Task: estimate the DFT (r2SCAN) result for the (11-20) surface of Ba3Ru2O9 (space group R-3c) (ending in Ba3O2 over O).
Answer: surface formation energy 0.62 J m⁻²

Task: estimate the r2SCAN+rVV10 result for a (101)-oriented AsO2 surface (space group Pnma) (top layer As, then 2 O).
Answer: surface formation energy 0.67 J m⁻²

Task: estimate the DFT (r2SCAN) result for a (11-20)-oriented α-CuGaO2 surface (top layer CuGaO2, then CuGaO2).
Answer: surface formation energy 1.20 J m⁻²

Q: What does DFT (r2SCAN) give for the (110) surface of Co2TiSi (space group Fm-3m) (ending in Co2TiSi over Co2TiSi)?
A: The surface formation energy is 2.42 J m⁻².

Q: What does DFT (r2SCAN) give for a (001)-oriented wolframite-type MgMoO4 surface (top layer O, then O)?
A: The surface formation energy is 0.97 J m⁻².

Q: What does DFT (r2SCAN) give for the (101) surface of PrNi2Ge2 (space group I4/mmm) (ending in half a plane of Pr over Ni)?
A: The surface formation energy is 1.52 J m⁻².

Task: estimate the r2SCAN+rVV10 result for a (101)-oriented Sr2Sb surface (space group I4/mmm) (top layer half a plane of Sr, then Sr and Sb).
Answer: surface formation energy 0.61 J m⁻²

Task: estimate the DFT (r2SCAN) result for a (110)-oriented Pu2Pt2In surface (space group P4/mbm) (top layer half a plane of In, then Pu).
Answer: surface formation energy 1.33 J m⁻²

Q: What does r2SCAN+rVV10 give for the (010) surface of CuInTeS (space group Cc) (ending in InTe over S)?
A: The surface formation energy is 0.53 J m⁻².

Task: estimate the r2SCAN+rVV10 result for a (103)-oriented K4Ru2OCl10 surface (space group I4/mmm) (top layer half a plane of KO, then 2 Cl).
Answer: surface formation energy 0.47 J m⁻²

Q: What does DFT (r2SCAN) give for a (010)-oriented Sr2Ga2S5 surface (space group Pbca) (top layer S, then S and 2 Sr)?
A: The surface formation energy is 0.79 J m⁻².

Q: What does DFT (r2SCAN) give for a (10-11)-oriented ordered Hf0.25Zr0.75N surface (space group R-3m) (top layer half a plane of Zr, then N, Zr, N and Hf)?
A: The surface formation energy is 2.60 J m⁻².

Task: estimate the DFT (r2SCAN) result for a (001)-oriented La6N3SeS2 surface (space group C2/m) (top layer half a plane of Se, then La).
Answer: surface formation energy 1.08 J m⁻²

Q: What does r2SCAN+rVV10 give for a (101)-oriented AgMg2GaTe4 surface (space group I-42m) (top layer half a plane of Ag, then Te)?
A: The surface formation energy is 0.52 J m⁻².

Q: What does DFT (r2SCAN) give for a (010)-oriented ScO surface (space group Pmmn) (top layer half a plane of ScO, then O)?
A: The surface formation energy is 1.22 J m⁻².

Task: estimate the DFT (r2SCAN) result for a (112)-oriented CaSi(PO4)2 surface (space group C2/m) (top layer O, then O and P).
Answer: surface formation energy 0.73 J m⁻²